Computed values

| Crystal | Space group | System | Functional | Remark | Result |
|---|---|---|---|---|---|
| surface formed when 1.7 H atoms per nm² are added to clean Si(100) with p(2×2) dimer buckling | - | recoil ejection of H from the surface, individual trajectory of hydrogen recoiling perpendicularly outward from the very top of the slab, initial kinetic energy 3.689 eV, 1 H–Si bond to the surface, 0 K, 1.18 nm² cell | r2SCAN molecular dynamics | - | kinetic energy of the H along the normal (at 2.14 fs) 2.59 eV; kinetic energy of the H along the normal (at 4.95 fs) 1.19 eV; kinetic energy of the H along the normal (at 9.16 fs) 0.52 eV; kinetic energy of the H along the normal (at 15.16 fs) 0.25 eV |
| TiSi2 | Cmcm | Li migration by the interstitial mechanism, axes a < c < b | r2SCAN meta-GGA | - | magnetic moment of Li (at the transition state) 0 μB; relaxation volume (at the transition state) 18.1 Å³; shortest Li-Si distance (at the transition state) 2.15 Å; shortest Li-Ti distance (at the transition state) 2.49 Å |
| otherwise clean c(4×4)α-reconstructed GaAs(001) | - | reaction H2(g) + CH3* → H* + CH4(g) (exchange with a surface group; the molecule's H atom bonds to the surface group's C atom, and the rest of the molecule stays on the surface) at a surface Ga atom, neighbouring As with an attached H, centre dimer of its block, surface cell of 1.28 nm² | r2SCAN+rVV10 | not checked against measurements | activation barrier (from the adsorbed state) 1.66 eV; transition-state energy (relative to the separated reactants) 1.60 eV; reverse barrier (from the adsorbed products) 1.19 eV; overall barrier (largest rise from any state to a later one, desorption included) 1.66 eV |
| V_O–Cl complex near the m-HfO2(001)/a-SiO2 interface | - | distance to interface 1 = 0.7 Å, in m-HfO2 | r2SCAN meta-GGA | one site in one model; the defect moves or rebonds away from this site; not checked against measurements | binding energy (positive if bound) relative to a free Cl atom (charge +1 before and after) 3.07 eV; binding energy (positive if bound) relative to a free Cl atom (Fermi level at the VBM of monoclinic HfO2) -0.06 eV; binding energy (positive if bound) relative to a free Cl atom (Fermi level at mid-gap of monoclinic HfO2) 2.23 eV |
| gas-phase formation of SiH3CH3 and BH2CH3 from SiH2(CH3)2 and BH3 via ligand exchange | - | - | ωB97M-V//ωB97X-D3(BJ) | - | Eckart tunneling factor at the highest transition state (100 °C) 1; Eckart tunneling factor at the highest transition state (200 °C) 1; Eckart tunneling factor at the highest transition state (300 °C) 1; Eckart tunneling factor at the highest transition state (400 °C) 1 |
| gaseous TiEtCl3 | - | name: trichloro(ethyl)titanium | binary-encounter-Bethe (BEB) theory on G0W0 levels//ωB97X-D3(BJ) | not checked against measurements | total electron-impact ionization cross section at 12 eV 0.180 Å²; total electron-impact ionization cross section at 15 eV 2.52 Å²; total electron-impact ionization cross section at 20 eV 7.30 Å²; total electron-impact ionization cross section at 30 eV 13.7 Å²; total electron-impact ionization cross section at 50 eV 18.6 Å²; total electron-impact ionization cross section at 70 eV 19.6 Å² |
| alpha-GeSe | - | Ge-site Er | r2SCAN+rVV10 with HSE06 band edges | a further charge may be stable; this method missed its lab check | highest stable charge 1 e; lowest stable charge 0.00 e |
| Bi-doped Σ13 (431)[-111] symmetric tilt grain boundary in fcc Cu | - | 1 solute atom per 0.98 nm² | r2SCAN meta-GGA | not checked against measurements | free-surface segregation energy from a substitutional site in bulk Cu (negative if bound) (solute at its most stable site on either fracture surface) -3.28 eV |
| reaction 5 MoO2Br2(g) + 18 SiH3N(CH3)2(g) → Mo5Si3(s) + 18 HN(CH3)2(g) + 5 SiBr2(g) + 10 SiO(g) + 18 H2(g) | - | - | CCSD(T) with measured sublimation enthalpies and rev-vdW-DF2's formation energy of the solid | - | reaction enthalpy at 298 K 12.42 eV |
| reaction Rh(Me-amd)(CO)2* → Rh(CO)2* + Me-amd* on Rh(111) precovered with 10.2 O per nm² | - | 1.57 nm² cell, Me-amd: N,N'-dimethylacetamidinate | RPBE//rev-vdW-DF2 | DFT didn't follow the whole path; the reactant is unbound in this method, so this means little | activation barrier from the adsorbed reactant 1.03 eV |
| the reaction Cu(dmap)2* → Cu(CH3N(CH3)CH2CH(CH2)O)(dmap)* + H* on Al-terminated θ-CuAl2(001) precovered with 3.8 CH3 per nm² | - | 1.83 nm² cell, dmap: 1-dimethylamino-2-propoxide | harmonic transition-state theory on rev-vdW-DF2 | this method missed its lab check on clean surfaces' barriers; the surface itself rearranges; the layer rearranges into a higher form than its reference, and a lower one may exist; a pose with a barely broken bond is lower; an adsorbed state may be short-lived; the search may have missed a lower arrangement of the layer; may be too fast, as any rise to the separated fragments isn't counted | log10 of the forward rate constant in s⁻¹ (200 °C) -1.3; log10 of the forward rate constant in s⁻¹ (300 °C) 1.2; log10 of the forward rate constant in s⁻¹ (400 °C) 2.9 |
| zinc-blende ZnSe | F-43m | P on Se's site, charge -1, no free-carrier scattering, 1e20 defects/cm³, 300 K, relaxation-time approximation | HSE06 (partly with r2SCAN force constants) + T-matrix and Boltzmann transport | the same calculation in r2SCAN missed its lab check on dopants that give free carriers; the defect's scattering is probably a little low | phonon frequency (below which 50% of the heat is carried) 1.4 THz; phonon mean free path (below which 50% of the heat is carried) 110 nm |
| cubic CTa | Fm-3m | vacancy-mediated migration of Os, on the Ta sublattice, in a pair with one Ta vacancy | PBEsol on r2SCAN geometries | the same calculation in r2SCAN missed its lab check | activation energy of diffusion at a fixed vacancy concentration 4.66 eV |
| vacant oxygen site near the boundary between (001)-oriented SnO and its amorphous Al2O3 overlayer | - | at a depth of 0.8 Å in amorphous Al2O3 from interface 2, 2-fold coordinated by Al | r2SCAN+rVV10 | one site in one model; includes a wider rearrangement of the stack; not converged with the cell's size; a lower structure may be missing; the same calculation in HSE06 missed its lab check | effective correlation energy U (charge +1) -0.37 eV |
| individual gold atom adsorbed on the (111) surface of silver under an equibiaxial compressive strain of 3% | - | - | r2SCAN+rVV10 | - | distance to the nearest Ag atom (at the easiest hop's saddle) 2.65 Å; height above the clean surface's outermost atom (at the easiest hop's saddle) 2.09 Å; Bader charge (at the easiest hop's saddle) -0.30 e; magnitude of its Hirshfeld spin moment (at the easiest hop's saddle) 0.00 μB |
| OH-terminated α-cristobalite SiO2(101), 4.9 single SiOH/nm² | - | reaction O-SbCl2* + Sb(SiMe3)3 → O-SbCl(Sb(SiMe3)2)* + SiMe3Cl (ligand swap with a co-reactant; following O-H* + SbCl3 → O-SbCl2* + HCl; the grafted Sb is bonded to one O of the surface), 1.63 nm² supercell | RPBE//r2SCAN+rVV10 | not checked against measurements | activation barrier (from the adsorbed state) 0.76 eV; transition-state energy (relative to the separated reactants) 1.24 eV; reverse barrier (from the adsorbed products) 1.28 eV; overall barrier (largest rise from any state to a later one, desorption included) 1.24 eV |
| cubic Y2O3 | Ia-3 | vacancy of Y next to interstitial H, charge -2, C1 symmetry, local vibrational mode: the 3rd highest of 3 found about its light atoms, a bend or wag of H across its bond to O | PBEsol at r2SCAN's lattice | its lab check passed, but had no case like this | harmonic wavenumber 639 cm-1 |
| zinc-blende InP | F-43m | Cd on In's site next to a vacancy of P, charge +2, atom: In with 3 P at 2.49 to 2.50 Å, 3.1 Å from the defect | r2SCAN meta-GGA | - | Bader charge of In (ground state) 0.76 e; change in the Bader charge of In (from the perfect crystal) -0.06 e |
| cubic Al3GaP4 | P-43m | Ar interstitial, ordered phase of the alloy | r2SCAN with HSE06 band edges | the carriers may be the host's own; a lower state may be missing | highest stable charge 2 e; lowest stable charge 0.00 e |
| amorphous indium gallium zinc oxide with an atomic ratio of In:Ga:Zn = 1:2:1 | - | O atom (bonded to 1 In, 1 Ga and 1 Zn; 4.00 Å from the defect) at interstitial H (charge -1; as H on metal; nearest metals Ga at 1.6 Å, Ga at 1.8 Å, Ga at 2.8 Å, In at 3.0 Å and Ga at 3.2 Å) | r2SCAN meta-GGA | such values missed their lab check; a learned potential made the glass; usually not the lowest form at this charge | quadrupole coupling C_Q of ¹⁷O 5.37 MHz; field-gradient asymmetry η 0.41 |
| bare (0001) β-Si3N4 | - | N atom (bonded to 2 C and Zr) of intact adsorbed Zr(NEtMe)4, at a coverage of 0.67/nm² | r2SCAN on r2SCAN+rVV10 geometries | the surface is metastable, as it has a lower form; partly dissociated, with a bond stretched by over 18% | Bader charge of N (ground state) -1.28 e; Bader charge of N (with the core hole, counting its charge) -1.20 e; adsorbate's gain of Bader electrons with the core hole (which overstates the charge transfer) 0.28 |
| NO on the clean wurtzite ZnO(10-10) surface | - | coverage 0.75 × 10¹⁴ cm⁻², molecular state | r2SCAN+rVV10 | - | shortest bond from adsorbate N to surface Zn 2.21 Å; largest change in N-O bond length on adsorption 0.004 Å |
| the reaction 5 Ti(CH3)2Cp2(g) + 13 Si2H6(g) → Ti5Si3(s) + 10 cyclo[CH(SiH3)CHCHCHCH](g) + 5 C2H4(g) + 3 H2(g) + 13 SiH4(g) | - | - | rev-vdW-DF2 | this method missed its lab check, putting depositions too far uphill | electronic reaction energy 6.18 eV; reaction free energy with each gas at 1 bar (200 °C) -3.12 eV; reaction free energy with each gas at 1 bar (300 °C) -4.79 eV; reaction free energy with each gas at 1 bar (400 °C) -6.42 eV |
| 4H-SiC | P63mc | Al on Si's site next to interstitial F, 4H polytype, charge -1, spin 1/2, on the hexagonal site of Si, about C1 symmetry, nucleus: C with 3 Si at 1.83 to 1.90 Å, with the most spin | DD-PBE0 on HSE06 geometries | this charge is never the stable one | isotropic ¹³C hyperfine coupling a 51.5 MHz; axial ¹³C hyperfine coupling b (A∥ = a + 2b) 55.7 MHz; net spin on the atom (in its Voronoi cell) 0.591 electrons |